According to PBEsol+SOC, TaRh3Al2 in P4/mmm has a superconducting temperature at other mu star (0.10) of 0.00 K and a superconducting temperature at other mu star (0.16) of 0.00 K.
According to DFT (r2SCAN), ZrGa2 in Cmmm has a superconducting temperature at other mu star (0.10) of 0.11 K and a superconducting temperature at other mu star (0.16) of 0.00 K.
At the PBEsol+SOC level, Hf5Ge3 in #193 shows a superconducting temperature at other mu star (0.10) of 0.00 K and a superconducting temperature at other mu star (0.16) of 0.00 K.
At the DFT (r2SCAN) level, Pd5InSe in #123 shows a superconducting temperature at other mu star (0.10) of 0.19 K and a superconducting temperature at other mu star (0.16) of 0.00 K.
At the DFT (r2SCAN) level, Rh2GeAs in #26 shows a superconducting temperature at other mu star (0.10) of 0.00 K and a superconducting temperature at other mu star (0.16) of 0.00 K.
According to DFT (r2SCAN), Sc3RhAl3Si2 in #189 has a superconducting temperature at other mu star (0.10) of 0.00 K and a superconducting temperature at other mu star (0.16) of 0.00 K.
At the DFT (r2SCAN) level, CaRhIn4 in Pmma shows a superconducting temperature at other mu star (0.10) of 0.00 K and a superconducting temperature at other mu star (0.16) of 0.00 K.
According to DFT (r2SCAN), BaPdPtSb2 in I4/mmm has a superconducting temperature at other mu star (0.10) of 0.71 K and a superconducting temperature at other mu star (0.16) of 0.14 K.
At the DFT (r2SCAN) level, Y2ScRuGa3Ge2 in Amm2 shows a superconducting temperature at other mu star (0.10) of 0.00 K and a superconducting temperature at other mu star (0.16) of 0.00 K.
According to PBEsol+SOC, Ca2Au6Ge3 in #189 has a superconducting temperature at other mu star (0.10) of 2.2 K and a superconducting temperature at other mu star (0.16) of 1.1 K.
According to DFT (r2SCAN), SrMg12 in #139 has a superconducting temperature at other mu star (0.10) of 0.00 K and a superconducting temperature at other mu star (0.16) of 0.00 K.
At the DFT (r2SCAN) level, Ti2InN MAX phase shows a superconducting temperature at other mu star (0.10) of 2.0 K and a superconducting temperature at other mu star (0.16) of 0.41 K.
At the DFT (r2SCAN) level, hcp Ag shows a superconducting temperature at other mu star (0.10) of 0.00 K and a superconducting temperature at other mu star (0.16) of 0.00 K.
According to DFT (r2SCAN), SrAg5 in #191 has a superconducting temperature at other mu star (0.10) of 0.00 K and a superconducting temperature at other mu star (0.16) of 0.00 K.
At the PBEsol+SOC level, WP2 in Cmc21 shows a superconducting temperature at other mu star (0.10) of 0.00 K and a superconducting temperature at other mu star (0.16) of 0.00 K.
At the DFT (r2SCAN) level, Ir2NbAl in #123 shows a superconducting temperature at other mu star (0.10) of 2.5 K and a superconducting temperature at other mu star (0.16) of 0.91 K.
According to DFT (r2SCAN), ScPtGe in Pnma has a superconducting temperature at other mu star (0.10) of 1.1 K and a superconducting temperature at other mu star (0.16) of 0.26 K.
According to DFT (r2SCAN), CaMgPd in #62 has a superconducting temperature at other mu star (0.10) of 0.00 K and a superconducting temperature at other mu star (0.16) of 0.00 K.
According to DFT (r2SCAN), TiCuSi in #62 has a superconducting temperature at other mu star (0.10) of 0.00 K and a superconducting temperature at other mu star (0.16) of 0.00 K.
At the DFT (r2SCAN) level, TiW7 in #229 shows a superconducting temperature at other mu star (0.10) of 0.00 K and a superconducting temperature at other mu star (0.16) of 0.00 K.
According to DFT (r2SCAN), NbV2C2 in #166 has a superconducting temperature at other mu star (0.10) of 1.2 K and a superconducting temperature at other mu star (0.16) of 0.14 K.
According to DFT (r2SCAN), Pt3Te2 in #155 has a superconducting temperature at other mu star (0.10) of 0.00 K and a superconducting temperature at other mu star (0.16) of 0.00 K.
At the DFT (r2SCAN) level, ordered SrPd2Ga1.5Al0.5 in #115 shows a superconducting temperature at other mu star (0.10) of 1.6 K and a superconducting temperature at other mu star (0.16) of 0.62 K.
According to PBEsol+SOC, SrZnSn in P63/mmc has a superconducting temperature at other mu star (0.10) of 0.00 K and a superconducting temperature at other mu star (0.16) of 0.00 K.
At the PBEsol+SOC level, Pt5HgP in #123 shows a superconducting temperature at other mu star (0.10) of 0.00 K and a superconducting temperature at other mu star (0.16) of 0.00 K.
At the DFT (PBEsol) level, Ca3Ni3Si2 in #62 shows a superconducting temperature at other mu star (0.10) of 0.00 K and a superconducting temperature at other mu star (0.16) of 0.00 K.
According to DFT (r2SCAN), Sc2RuAg in #123 has a superconducting temperature at other mu star (0.10) of 0.00 K and a superconducting temperature at other mu star (0.16) of 0.00 K.
At the DFT (r2SCAN) level, Ir2ZrIn in I4/mmm shows a superconducting temperature at other mu star (0.10) of 0.00 K and a superconducting temperature at other mu star (0.16) of 0.00 K.
According to DFT (r2SCAN), BaCu2Sb2 in #129 has a superconducting temperature at other mu star (0.10) of 0.00 K and a superconducting temperature at other mu star (0.16) of 0.00 K.
At the DFT (r2SCAN) level, Nb2MoSn in #131 shows a superconducting temperature at other mu star (0.10) of 5.0 K and a superconducting temperature at other mu star (0.16) of 2.2 K.
According to DFT (r2SCAN), VGaAl2 in #139 has a superconducting temperature at other mu star (0.10) of 0.00 K and a superconducting temperature at other mu star (0.16) of 0.00 K.
According to PBEsol+SOC, Zr4InSnC2 in #187 has a superconducting temperature at other mu star (0.10) of 0.00 K and a superconducting temperature at other mu star (0.16) of 0.00 K.